Calculated properties

| Formula | Space group | Functional | Result | observed |
|---|---|---|---|---|
| CdRhPdBa | Pmn21 | DFT (r2SCAN) | volumetric mass density 7.452 g/cc; mean nearest-neighbour (NN) spacing 2.773 angstrom; mean nearest-neighbour (NN) distance of palladium for a coordination number of 10 3.027 angstrom; mean nearest-neighbour (NN) distance of rhodium for a coordination number of 10 3.037 angstrom | - |
| AgBiBaSSe2 | Cmcm | DFT (r2SCAN) | volumetric mass density 6.617 g/cc; mean nearest-neighbour (NN) spacing 2.766 angstrom; lattice parameter a 4.318 angstrom; b lattice parameter 13.99 angstrom; c-axis length 10.71 angstrom; mean nearest-neighbour (NN) distance of silver for a coordination number of 4 2.635 angstrom | - |
| SnNi6GeSe8 | Imm2 | DFT (r2SCAN) | volumetric mass density 6.007 g/cc; mean nearest-neighbour (NN) spacing 2.336 angstrom; lattice parameter a 7.613 angstrom; b lattice parameter 7.796 angstrom; c-axis length 10.95 angstrom; mean nearest-neighbour (NN) distance of germanium for a coordination number of 4 2.475 angstrom | - |
| Ca2Cs4Cl4IBr3 | Amm2 | hybrid DFT (HSE06) | volumetric mass density 3.364 g/cc; mean nearest-neighbour (NN) spacing 3.079 angstrom; lattice parameter a 7.718 angstrom; b lattice parameter 7.720 angstrom; c-axis length 18.56 angstrom; avg. NN distance (I) 3.170 angstrom | - |
| AgCuK4Cs6Sb4 | P2/m | hybrid DFT (HSE06) | volumetric mass density 4.007 g/cc; mean nearest-neighbour (NN) spacing 3.311 angstrom; lattice parameter a 10.41 angstrom; b lattice parameter 6.289 angstrom; c-axis length 10.89 angstrom; cell angle beta (conventional cell) 110.5 deg | - |
| Pt2La3CaSi2 | Pm | DFT (PBEsol) | volumetric mass density 7.627 g/cc; mean nearest-neighbour (NN) spacing 2.719 angstrom; lattice parameter a 5.569 angstrom; b lattice parameter 4.320 angstrom; c-axis length 8.377 angstrom; cell angle beta (conventional cell) 102.6 deg | - |
| Al2Cu3Y2 | C2/m | DFT (r2SCAN) | volumetric mass density 5.510 g/cc; mean nearest-neighbour (NN) spacing 2.605 angstrom; lattice parameter a 10.59 angstrom; b lattice parameter 4.108 angstrom; c-axis length 6.510 angstrom; cell angle beta (conventional cell) 116.0 deg | - |
| Al6AuCuLa6Si4 | P-62m | DFT (r2SCAN) | volumetric mass density 5.636 g/cc; mean nearest-neighbour (NN) spacing 2.851 angstrom; lattice parameter a 7.260 angstrom; c-axis length 8.830 angstrom; mean nearest-neighbour (NN) distance of copper for a coordination number of 9 2.801 angstrom; mean nearest-neighbour (NN) distance of gold for a coordination number of 9 2.869 angstrom | - |
| GaAlIn2P2As2 | P2 | hybrid DFT (HSE06) | volumetric mass density 4.628 g/cc; mean nearest-neighbour (NN) spacing 2.455 angstrom; lattice parameter a 5.767 angstrom; b lattice parameter 5.770 angstrom; c-axis length 5.803 angstrom; cell angle beta (conventional cell) 90.00 deg | - |
| Ti9InGa2N3 | P-3m1 | DFT (PBEsol) | volumetric mass density 5.861 g/cc; mean nearest-neighbour (NN) spacing 2.212 angstrom; lattice parameter a 5.802 angstrom; c-axis length 7.065 angstrom; mean nearest-neighbour (NN) distance of indium for a coordination number of 12 2.916 angstrom; mean nearest-neighbour (NN) distance of gallium for a coordination number of 12 2.886 angstrom | - |
| AlGa3N3As | Pm | DFT (r2SCAN) | volumetric mass density 5.402 g/cc; mean nearest-neighbour (NN) spacing 2.007 angstrom; lattice parameter a 5.522 angstrom; b lattice parameter 3.362 angstrom; c-axis length 5.847 angstrom; cell angle beta (conventional cell) 90.36 deg | - |
| GaIn3Pt2 | Pn-3m | DFT (r2SCAN) | volumetric mass density 10.64 g/cc; mean nearest-neighbour (NN) spacing 2.731 angstrom; lattice parameter a 6.308 angstrom; mean nearest-neighbour (NN) distance of indium for a coordination number of 4 2.731 angstrom; mean nearest-neighbour (NN) distance of gallium for a coordination number of 4 2.731 angstrom | - |
| RbCsTeCl4Br2 | I-4m2 | hybrid DFT (HSE06) | volumetric mass density 3.412 g/cc; mean nearest-neighbour (NN) spacing 2.861 angstrom; mean nearest-neighbour (NN) distance of cesium for a coordination number of 12 3.822 angstrom; mean nearest-neighbour (NN) distance of rubidium for a coordination number of 12 3.822 angstrom | - |
| YbAl2Ge2 | P-3m1 | DFT (r2SCAN) | volumetric mass density 5.947 g/cc; mean nearest-neighbour (NN) spacing 2.620 angstrom; minimum interatomic distance 2.529 angstrom | - |
| PtPdMnO6 | P312 | r²SCAN+rVV10 | volumetric mass density 7.546 g/cc; mean nearest-neighbour (NN) spacing 1.947 angstrom; lattice parameter a 5.224 angstrom; c-axis length 4.212 angstrom; mean nearest-neighbour (NN) distance of palladium for a coordination number of 6 2.012 angstrom; mean nearest-neighbour (NN) distance of platinum for a coordination number of 6 2.017 angstrom | - |
| TiInNi2O6 | R3 | DFT (r2SCAN) | volumetric mass density 6.032 g/cc; mean nearest-neighbour (NN) spacing 1.959 angstrom; lattice parameter a 5.096 angstrom; c-axis length 13.81 angstrom; mean nearest-neighbour (NN) distance of indium for a coordination number of 6 2.178 angstrom; mean nearest-neighbour (NN) distance of titanium for a coordination number of 6 1.985 angstrom | - |
| SnFe3 | P63/mmc | DFT (PBEsol) | volumetric mass density 9.001 g/cc; mean nearest-neighbour (NN) spacing 2.498 angstrom; lattice parameter a 5.355 angstrom; c-axis length 4.253 angstrom; mean nearest-neighbour (NN) distance of iron for a coordination number of 12 2.641 angstrom | a = 5.46 Å (hP8) |
| In4CuLiP2S4 | Pmn21 | DFT (r2SCAN) | volumetric mass density 4.305 g/cc; mean nearest-neighbour (NN) spacing 2.431 angstrom; lattice parameter a 4.058 angstrom; b lattice parameter 8.134 angstrom; c-axis length 16.83 angstrom; mean nearest-neighbour (NN) distance of phosphorus for a coordination number of 4 2.528 angstrom | - |
| V3NiIr2 | C2/m | DFT (r2SCAN) | volumetric mass density 12.63 g/cc; mean nearest-neighbour (NN) spacing 2.574 angstrom; lattice parameter a 8.263 angstrom; b lattice parameter 3.781 angstrom; c-axis length 5.251 angstrom; cell angle beta (conventional cell) 107.3 deg | - |
| PtCoReV | P2/m | DFT (r2SCAN) | volumetric mass density 15.57 g/cc; mean nearest-neighbour (NN) spacing 2.590 angstrom; mean nearest-neighbour (NN) distance of rhenium for a coordination number of 12 2.649 angstrom | - |
| RhCoMg2Si | Pmc21 | DFT (r2SCAN) | volumetric mass density 5.295 g/cc; mean nearest-neighbour (NN) spacing 2.404 angstrom; lattice parameter a 4.264 angstrom; b lattice parameter 5.940 angstrom; c-axis length 5.908 angstrom; mean nearest-neighbour (NN) distance of cobalt for a coordination number of 3 2.285 angstrom | - |
| Zr2RuRh | Amm2 | DFT (r2SCAN) | volumetric mass density 9.005 g/cc; mean nearest-neighbour (NN) spacing 2.695 angstrom; lattice parameter a 4.442 angstrom; b lattice parameter 3.283 angstrom; c-axis length 19.55 angstrom; mean nearest-neighbour (NN) distance of rhodium for a coordination number of 11 2.928 angstrom | - |
| Sn4Cu3CoAg2Ni6 | Cm | DFT (PBEsol) | volumetric mass density 9.851 g/cc; mean nearest-neighbour (NN) spacing 2.585 angstrom; lattice parameter a 9.487 angstrom; b lattice parameter 8.604 angstrom; c-axis length 7.124 angstrom; cell angle beta (conventional cell) 131.5 deg | - |
| Bi2In2Ba3Sb2 | Cm | DFT (r2SCAN) | volumetric mass density 6.301 g/cc; mean nearest-neighbour (NN) spacing 3.155 angstrom; lattice parameter a 17.90 angstrom; b lattice parameter 4.843 angstrom; c-axis length 8.364 angstrom; cell angle beta (conventional cell) 108.7 deg | - |